orthorhombic CrCS (100) surface (Pmn2$_{1}$, orthorhombic), t$_{film}$ = 7.2 Å by DFT-PBEsol (remark: doubtful: the cell's symmetry or starting geometry may have kept it from a lower structure) → surface energy 1.05 J/m²
pyrite-type PdSe$_{2}$ (010) surface, t$_{film}$ = 9.4 Å by DFT-PBE (remark: doubtful: it includes the strain energy of another functional's geometry) → surface energy 0.11 J/m²
monoclinic InSc$_{2}$N$_{3}$ (100) surface (P2$_{1}$/m, monoclinic), t$_{film}$ = 16.6 Å by DFT-PBEsol → surface energy 2.50 J/m²
cubic CsCl (110) surface (Pm$\bar{3}$m, cubic), t$_{film}$ = 14.0 Å by DFT-PBE (remark: doubtful: it includes the strain energy of another functional's geometry) → surface energy 0.10 J/m²
tetragonal AlNiCo$_{2}$ (100) surface (I4/mmm, tetragonal), t$_{film}$ = 7.0 Å by EAM (force field) → surface energy 1.68 J/m²
tetragonal MoGeSi (100) surface (I4mm, tetragonal), t$_{film}$ = 11.5 Å by MACE-MPA-0 (machine-learned potential) → surface energy 2.09 J/m²
monoclinic ordered Cd$_{0.75}$Zn$_{0.25}$Se (010) surface (Cm, monoclinic), t$_{film}$ = 6.3 Å by DFT-PBEsol → surface energy 0.32 J/m²
trigonal AlGa$_{2}$P$_{2}$As (11$\bar{2}$0) surface (P3m1, trigonal), t$_{film}$ = 3.9 Å by DFT-PBEsol → surface energy 0.68 J/m²
Ba2Bi3 (Immm), (010) surface, 3.9 Å film by PET-OMat-S (machine-learned potential) → surface energy 0.44 J/m²
tetragonal ordered Zr$_{0.5}$Ti$_{0.5}$N (110) surface (P4/mmm, tetragonal), t$_{film}$ = 8.9 Å by DFT-PBE → surface energy 1.23 J/m²
trigonal Si$_{5}$C (11$\bar{2}$0) surface (P3m1, trigonal), t$_{film}$ = 7.2 Å by PW91 (remark: doubtful: it includes the strain energy of another functional's geometry) → surface energy 0.94 J/m²
A-type La$_{2}$O$_{3}$ (11$\bar{2}$0) surface, t$_{film}$ = 3.9 Å by MACE-MPA-0 (machine-learned potential) → surface energy 0.89 J/m²
rhombohedral IrRu (11$\bar{2}$0) surface (R$\bar{3}$m, rhombohedral), t$_{film}$ = 8.1 Å by DFT-PBEsol (remark: doubtful: it includes the strain energy of another functional's geometry) → surface energy 3.39 J/m²
orthorhombic NiTiS$_{2}$ (010) surface (Imm2, orthorhombic), t$_{film}$ = 16.9 Å by DFT-PBEsol → surface energy 1.52 J/m²
trigonal MoWNb (11$\bar{2}$0) surface (P3m1, trigonal), t$_{film}$ = 9.0 Å by DFT-PBEsol → surface energy 3.05 J/m²
trigonal CSi$_{3}$ (11$\bar{2}$0) surface (P3m1, trigonal), t$_{film}$ = 8.4 Å by MACE-MPA-0 (machine-learned potential) → surface energy 0.85 J/m²